Within a collision-limit estimate on PBE0-D3(BJ) with Lindemann falloff, the gas-phase reaction Si(CH3)3(OC(CH3)(CHC(CH3)(O))) → Si(CH3)3(OC(CH3)(CHCO)) + CH3 (remark: not checked against measurements) is found to have an upper bound on the rate constant as log10(k/s⁻¹), 300 °C, 100 Pa N₂ of -12.4.